Computed values

Within r²SCAN+rVV10, layered h-AlN (constrained flat) doped with 4.17 cat.% Ti and with C on 4.17% of the anion sites (σ = 0, single SQS configuration, Al46Ti2C2N46) is found to have an effective coordination number of C of 5.0 and a mean bond length of C of 1.966 Å.

Within DD-r²SCAN, a substitutional Mo impurity (MoSi) in diamond cubic Si (lowest-energy configuration for each charge state) is found to have an isotropic principal value of the elastic dipole (positive if it expands the crystal) (charge 0) of 3.8 eV.

Mo(CO)6 adsorbed on a full inhibitor layer of 1,3-dimethylimidazol-2-ylidene (bound by IMe → C5H7N2* + ½ H2; 2.6 per nm²) on clean Mo(110) surface (1.54 nm² surface unit cell) was studied in rev-vdW-DF2//r²SCAN+rVV10 (remark: not checked against measurements; the adsorbed precursor has a lower state, perhaps behind a barrier), where its molecular adsorption energy (negative if bound) equals -0.46 eV.

a lone Cu adatom on an Sb-doped Cu(111) surface (1/4 of top-layer sites substituted) was studied in transition-state theory on r²SCAN+rVV10 (remark: not checked against measurements; the added element's arrangement is assumed; the prefactor is assumed, and may be tenfold off), where its rate per path of exchange with a surface atom (25 °C) equals 0.73 s⁻¹, its rate per path of exchange with a surface atom (100 °C) equals 230 s⁻¹, its rate per path of exchange with a surface atom (250 °C) equals 160000 s⁻¹ and its rate per path of exchange with a surface atom (400 °C) equals 6.1e+06 s⁻¹.

A Xe atom (no bond to the surface) of reacted XeF2 (split into Xe (with no bond to the surface) and 2 × F (on Ge)) on bare Ge(100) slab with p(2×2) dimer buckling (adsorbed at a surface density of 0.78 × 10¹⁴ per cm²) was studied in HSE06 ΔSCF on r²SCAN+rVV10 geometries (remark: not checked against measurements; other products may be lower), where its core-level Xe 3d5/2 binding-energy shift (relative to Xe bonded to 2 F in gaseous XeF2) equals -4.67 eV.

Within transition-state theory with Eckart tunneling on PW6B95-D3(BJ)//ωB97X-D3(BJ), the gas-phase formation of Co(SiH3)(CO)3 and CH3CHCH2 from Co(CH2CHCH2)(CO)3 and SiH4 by silylation (remark: not checked against measurements; part of the path wasn't followed, so the barrier may be higher) is found to have a log10 of the rate constant in cm³ molecule⁻¹ s⁻¹ (100 °C, high-pressure limit) of -27.5, a log10 of the rate constant in cm³ molecule⁻¹ s⁻¹ (200 °C, high-pressure limit) of -24.4, a log10 of the rate constant in cm³ molecule⁻¹ s⁻¹ (300 °C, high-pressure limit) of -22.4 and a log10 of the rate constant in cm³ molecule⁻¹ s⁻¹ (400 °C, high-pressure limit) of -20.9.

Within HSE06 on r²SCAN+rVV10 geometries, B3-type AlN with La at 25% cation-site occupancy (σ = 0, single SQS configuration, Al36La12N48) (remark: not checked against measurements) is found to have a highest filled level relative to the wurtzite phase's (aligned at the anions) of -0.26 eV and a lowest empty level relative to the wurtzite phase's (aligned at the anions) of 0.08 eV.

the gas-phase reaction Ru(dmap)3 → Ru(dmap)2 + dmap (dmap: 1-dimethylamino-2-propoxo) was studied in a collision-limit estimate on ωB97M-V//PBE0-D3(BJ) (remark: not checked against measurements; a ground state's spin is unsure), where its log10 of an upper bound on the high-pressure rate constant in s⁻¹ (200 °C) equals -7.7, its log10 of an upper bound on the high-pressure rate constant in s⁻¹ (300 °C) equals -2.5 and its log10 of an upper bound on the high-pressure rate constant in s⁻¹ (400 °C) equals 1.2.

Within r²SCAN+rVV10//rev-vdW-DF2, the surface reaction N2H4* → NH2NH* + H* over Ru(0001) in the presence of 2.5 adsorbed acac groups per nm² (1.59 nm² cell, acac: acetylacetonate) (remark: the same calculation in rev-vdW-DF2 missed its lab check on clean surfaces' barriers; the barrier may be too high, as the path starts above the reactants' lowest state) is found to have an activation barrier from the adsorbed reactant of 1.27 eV and a reverse activation barrier from the separately adsorbed products of 0.82 eV.

Within ωB97M-V/C-PCM//B3LYP-D4 with no outer waters, the ligand-exchange equilibrium [Sc(H2O)7]³⁺ + C2H4NO2⁻ ⇄ [Sc(C2H5NO2)(OH)(H2O)4]²⁺ + 2 H2O in aqueous medium (ligand, in any protonation state: glycinate) (remark: the same calculation in ωB97M-V/SMD missed its lab check) is found to have a log10 of the binding constant at 25 °C of 29.0.

Within r²SCAN, an O atom (bonded to 2 Ga and 2 Zn; 3.44 Å from the defect) at interstitial H (charge -1; as a hydroxyl; nearest metals Zn at 2.3 Å, Zn at 2.3 Å, Ga at 2.5 Å, Ga at 2.8 Å and In at 3.0 Å) in amorphous indium gallium zinc oxide with an atomic ratio of In:Ga:Zn = 1:1:2 (remark: such values missed their lab check; a learned potential made the glass; metals trap two of the electrons, and in HSE06 such forms are almost never as stable as charge +1) is found to have a quadrupole coupling C_Q of ¹⁷O of 2.95 MHz and a field-gradient asymmetry η of 0.67.

Within r²SCAN, an O atom (bonded to 2 In and 2 Zn; 3.31 Å from the defect) at interstitial H (charge -1; as H on metal; nearest metals Ga at 1.7 Å, Zn at 2.0 Å, Zn at 2.4 Å, Zn at 2.8 Å and Zn at 3.2 Å) in amorphous In-Ga-Zn oxide (In:Ga:Zn = 2:1:3) (remark: such values missed their lab check; a learned potential made the glass; usually not the lowest form at this charge) is found to have a quadrupole coupling C_Q of ¹⁷O of 3.35 MHz and a field-gradient asymmetry η of 0.46.

An O atom (neighbours Ga at 1.85 Å (which has 4 O), Zn at 1.89 Å (4 O), In at 2.16 Å (4 O); 2.81 Å from the defect) at an O vacancy (charge +1; the missing O was bonded to 2 In and 2 Zn; nearest metals In at 2.0 Å, Zn at 2.1 Å, Zn at 2.3 Å, In at 2.8 Å and Zn at 3.2 Å) in amorphous indium gallium zinc oxide with an atomic ratio of In:Ga:Zn = 1:3:2 was studied in r²SCAN (remark: not checked against measurements; a learned potential made the glass; this form is never the stable one in HSE06), where its isotropic ¹⁷O hyperfine coupling equals -110 MHz, its principal ¹⁷O hyperfine value (smallest in size) equals -99.0 MHz, its principal ¹⁷O hyperfine value (middle in size) equals -99.0 MHz and its principal ¹⁷O hyperfine value (largest in size) equals -131 MHz.

Within r²SCAN, B on C's site next to interstitial C in 4H-SiC (P63mc) (4H polytype, charge -1, Cs symmetry, atom: the defect's C, with 1 B and 3 Si as neighbours) is found to have an on-site force constant (stiffest axis, with all other atoms held) of 41.9 eV/Å², an on-site force constant (middle axis, with all other atoms held) of 39.8 eV/Å² and an on-site force constant (softest axis, with all other atoms held) of 15.7 eV/Å².

the protonolysis reaction NbF5(g) + HCl(g) → NbClF4(g) + HF(g) was studied in transition-state theory with Eckart tunneling on CCSD(T)//ωB97X-D3(BJ) (remark: the same calculation in ωB97M-V missed its lab check on rates; its basis overbinds saddles with such heavy atoms, so the barrier is probably too low), where its log10 of the rate constant in cm³ molecule⁻¹ s⁻¹ (100 °C, high-pressure limit) equals -17.2, its log10 of the rate constant in cm³ molecule⁻¹ s⁻¹ (200 °C, high-pressure limit) equals -16.3, its log10 of the rate constant in cm³ molecule⁻¹ s⁻¹ (300 °C, high-pressure limit) equals -15.6 and its log10 of the rate constant in cm³ molecule⁻¹ s⁻¹ (400 °C, high-pressure limit) equals -15.2.

Within DD-PBE0, molecular N2 at an interstitial site in a-Ga-Zn-O (Ga:Zn atomic ratio 2:1) (EF = EC, N2 gas reference, site bordering a void, molecular N2 for q = 0, one N without metal bonds, the other with N–Zn bond length 2.34 Å) (remark: a learned potential made the glass; not checked against measurements; without dispersion; one site in one model) is found to have a formation energy (charge 0) of 0.86 eV.

Within ωB97M-V/SMD//B3LYP-D4, the second transition state in the aqueous cleavage of the Ti-N bond of Ti(OH)3-NH2 (a cluster model of the oxidised surface of a nitride of Ti) by HF2⁻ (3 further explicit waters, etchant at 1 mol/L, a path on which the metal first binds the new group; at this point: Ti-F forms) is found to have a Ti-N Wiberg bond order (bond to the leaving group) of 0.38, an intrinsic atomic orbital charge on the central Ti of 1.40 e, an intrinsic atomic orbital charge on the leaving N of -0.80 e and a Ti-F Wiberg bond order (forming bond) of 0.04.

gaseous BCl2(NH2)⁻ (doublet, anion of: aminodichloroborane) was studied in ωB97X-D3(BJ) (remark: the ion is at best metastable), where its B-Cl distance (center to ligand) equals 1.882 Å, its B-N distance equals 1.485 Å, its Cl-B-Cl angle equals 112 degrees and its Cl-B-N angle equals 111 degrees.

the bcc Mo(110) / 14.2 O atoms per nm² / bcc W(110) junction (listed from the bottom up, strained by up to 0.3%, close-packed rows parallel) was studied in r²SCAN (remark: an idealized interface), where its mean Bader charge of the interlayer's O atoms equals -1.18 e, its shortest O-Mo distance equals 2.05 Å and its shortest O-W distance equals 2.07 Å.

Within r²SCAN-D4//ωB97X-D3(BJ), the gas-phase dissociative electron attachment e⁻ + RhCp(N2) → Rh(N2)⁻ + Cp (remark: not checked against measurements; a ground state's spin is unsure) is found to have a thermochemical threshold energy at 0 K of 2.08 eV.

gaseous TiCl2(NMe2)2⁻ (doublet, anion of: dichlorobis(dimethylamido)titanium) was studied in ωB97X-D3(BJ), where its Hirshfeld charge on the Ti atom equals 0.34 e, its Hirshfeld charge on each Cl atom equals -0.38 e, its Hirshfeld charge on each dimethylamido ligand equals -0.29 e, its Hirshfeld spin population on the Ti atom equals 0.90, its Hirshfeld spin population on each Cl atom equals 0.03 and its Hirshfeld spin population on each dimethylamido ligand equals 0.03.

The O atom (of those within 4 Å) whose 1s level changes most at an O vacancy holding one H (charge +1) in amorphous indium gallium zinc oxide with an atomic ratio of In:Ga:Zn = 1:1:4 was studied in HSE06 ΔSCF on r²SCAN geometries (remark: not checked against measurements; a learned potential made the glass; without the cell's charged background, about 0.2 eV higher per unit of positive charge; some sites include a lasting rearrangement of the glass), where its core-level O 1s binding-energy shift (relative to its element's mean in the defect-free film, mean over 12 sites) equals 0.23 eV, its core-level O 1s binding-energy shift (relative to its element's mean in the defect-free film, lowest of 12 sites) equals -0.86 eV, its core-level O 1s binding-energy shift (relative to its element's mean in the defect-free film, highest of 12 sites) equals 0.81 eV, its core-level O 1s binding-energy shift (relative to its element's mean in the defect-free film, mean over the 3 sites where it's bonded to 1 Ga and 3 Zn) equals 0.22 eV, its core-level O 1s binding-energy shift (relative to its element's mean in the defect-free film, mean over the 3 sites where it's bonded to 2 In and 2 Zn) equals 0.48 eV and its core-level O 1s binding-energy shift (relative to its element's mean in the defect-free film, mean over the 3 sites where it's bonded to 4 Zn) equals 0.21 eV.

Within optB88-vdW//r²SCAN+rVV10, the reaction HfCp(NMe2)3 → Hf(C5H5)(NMe2)2* + NMe2* (HfCp(NMe2)3 = (cyclopentadienyl)tris(dimethylamido)hafnium) at a full inhibitor layer of methanethiol (bound by MeSH → CH3S* + ½ H2; 8.1 per nm²), less one molecule per cell, on clean W(110) surface (1.48 nm² surface unit cell) (remark: not checked against measurements; from a constrained structure, not a true saddle; the reference layer relaxed to a lower form) is found to have a transition-state energy (relative to the separated reactants) of 4.19 eV, an activation barrier (from the adsorbed state) of 5.06 eV and a shift of the transition-state energy by the inhibitor (inhibited less uninhibited surface, each at its best site) of 6.42 eV.

The etch step (*O)2Si(OH)2 + HF(g) + HF(g) → (*O)SiF(OH)2 + *OH + HF(g) (HF breaking the Si-O back bond, with a second HF as the proton's relay) on α-quartz SiO2(0001) with 9.7 OH per nm², all in geminal Si(OH)2 pairs (surface unit cell of 1.44 nm²) was studied in RPBE//r²SCAN+rVV10 (remark: not checked against measurements), where its co-adsorption energy of both molecules before reaction (negative if bound) equals -0.60 eV, its reaction energy (from the separated reactants to the separated products) equals 0.70 eV, its reaction energy (from the separated reactants to the separated products, at the best site found) equals 0.07 eV and its reaction energy (from the separated reactants to the adsorbed products, before desorption) equals 0.69 eV.

adsorbed HCHO on Si-terminated NiSi2(111) was studied in rev-vdW-DF2, where its zero-point energy change on adsorption equals 0.09 eV, its net Bader charge on the adsorbate equals -1.34 e, its work function change on adsorption (one adsorbate per 1.15 nm²) equals -0.03 eV and its highest harmonic wavenumber of the adsorbate equals 2976 cm-1.

Pt on the Hf site (PtHf) in HfZrO4 (Pc) (M_tot = 1 μ_B at q = +1, M_tot = 0 μ_B at q = 0) was studied in HISS (remark: such values missed their lab check), where its relaxation energy (charge +1, from the geometry of charge 0) equals 1.13 eV, its Huang Rhys factor (charge +1, from the geometry of charge 0) equals 34, its effective phonon energy (charge +1, along the +1/0 configuration coordinate) equals 28 meV, its relaxation energy (charge 0, from the geometry of charge +1) equals 1.16 eV, its Huang Rhys factor (charge 0, from the geometry of charge +1) equals 32 and its effective phonon energy (charge 0, along the +1/0 configuration coordinate) equals 31 meV.

Within ωB97M-V/SMD//B3LYP-D4, aqueous-phase scission of the aluminum–nitrogen bond in Al(OH)2(H2O)-NHAl(OH)2(H2O) (a molecular model for AlN) by the F⁻ ion (plus 3 explicit H2O, etchant conc. 1 M, route beginning with attachment of the incoming group to the metal) (remark: this method missed its lab check; the metal has fewer neighbors than in many solids, so may react far more easily than its film; the metal may hold too few waters; ωB97M-V's barriers on metals are below measured ones; forms with a further bridge, which can be much lower, were left out) is found to have a gas-phase electronic part of the Gibbs energy barrier at 25 °C of 47.8 kJ/mol, a continuum solvation part of the Gibbs energy barrier at 25 °C of 7.3 kJ/mol, a zero-point part of the Gibbs energy barrier at 25 °C of -6.3 kJ/mol, a thermal enthalpy part of the Gibbs energy barrier at 25 °C of -1.7 kJ/mol and an entropic (-TΔS) part of the Gibbs energy barrier at 25 °C of 4.4 kJ/mol.

Within optB88-vdW//rev-vdW-DF2, SiOC(CH3)(CHC(CH3)(O)) adsorbed on Si-terminated MnP-type RhSi(011) (axes b < a < c) (remark: the same calculation in rev-vdW-DF2 missed its lab check) is found to have a formation energy (against CH4(g), H2O(g), SiH4(g) and H2(g)) of 2.80 eV.

Within B3LYP-D4/C-PCM with no outer waters, [AsO2(H3SiO4)(OH)]⁻ dissolved in water (tetrahedral, singlet, ligand bound by 1 O, protonated at O ×3; ligand, in any protonation state: silicate) is found to have a O-H bond length of the most positive H of 0.969 Å, a zero-point energy of 177.0 kJ/mol and a coordination number of As of 4.

Within r²SCAN + a Boltzmann size-effect model, hexagonal Laves phase ReBe2 (J ⟂ [0001] within the (11-20) surface plane, single crystal, Fuchs-Sondheimer-type diffuse surfaces with p = 0) (remark: not checked against measurements; its bulk resistivity comes from a calculation that missed its lab check) is found to have a thin-film resistivity at 295 K (5 nm thick) of 27.8 μΩ cm, a thin-film resistivity at 295 K (10 nm thick) of 22.5 μΩ cm and a thin-film resistivity at 295 K (20 nm thick) of 19.8 μΩ cm.

A Zn atom (bonded to 3 O and 1 H; to 4 O without the defect; 1.85 Å from the defect) at an O vacancy holding one H (charge +1; as H on metal; the missing O was bonded to 1 Ga and 2 Zn; nearest metals Ga at 1.9 Å, Zn at 2.0 Å, Zn at 2.8 Å, Zn at 3.0 Å and Zn at 3.3 Å) in amorphous In-Ga-Zn oxide (In:Ga:Zn = 2:1:1) was studied in r²SCAN (remark: such values missed their lab check; a learned potential made the glass; the sign means little, as η is near 1), where its quadrupole coupling C_Q of ⁶⁷Zn equals 29.3 MHz and its field-gradient asymmetry η equals 0.97.

EtCOOH adsorbed on bare RuAl(110) (undissociated, 1.00 molecules/nm²) was studied in vdW-DF2, where its shortest bond from adsorbate C to surface Ru equals 2.14 Å.